{"compound": "β-Si3N4(0001) with 6.0 NH2 and 6.0 NH per nm²", "system": "band of the antisymmetric C-H stretch of CH2 bonded to two C (one mode per cell) at the reacting site after the step N-H* + Ru(EtCp)(dmpd) → N-Ru(EtCp)* + Hdmpd (dmpd = 2,4-dimethylpentadienyl), 1.5 nm² cell", "method": "rev-vdW-DF2", "remark": "not checked against measurements; the product may have lower forms", "infrared intensity (per cell, field normal to the surface) [km/mol]": 3.0}
{"compound": "incoming H atom adsorbed on Ru(0001) with 2.9 PF3 per nm² already on the surface", "system": "in-plane cell area 1.02 nm²", "method": "optB88-vdW//rev-vdW-DF2", "remark": "the same calculation in rev-vdW-DF2 missed its lab check on clean surfaces", "formation energy (against H2(g)) [eV]": -0.53, "change in adsorption energy from the clean surface (positive if weaker) [eV]": 0.03}